{"formula": "unsupported 6-cation-layer (100) slab cleaved from ferroelectric o-HfO2 (Pca21)", "case": "polar axis c, 1×2 cell, bare, doped with 1 La for Hf and 1 interstitial H per 51 Å² cell, dopants in the outermost cation layer", "xc": "r2SCAN on r2SCAN+rVV10 geometries", "remark": "the same calculation in r2SCAN+rVV10 missed its lab check; the doped film is only metastable; the doped film is only metastable with the dopants in the middle", "ΔE_seg referenced to the film's central layers (negative if exothermic) [eV per La]": -2.811}
{"formula": "freestanding Hf0.5Zr0.5O2 membrane with (-111) faces and 6 cation layers, derived from the monoclinic P21/c polymorph", "case": "Hf and Zr in alternate planes, bare, doped with 2 La for Hf and 1 O vacancy per 44 Å² cell, dopants in the second cation layer", "xc": "LDA on r2SCAN+rVV10 geometries", "remark": "the same calculation in r2SCAN+rVV10 missed its lab check; includes a move of the O vacancy to the surface", "ΔE_seg referenced to the film's central layers (negative if exothermic) [eV per La]": -0.465}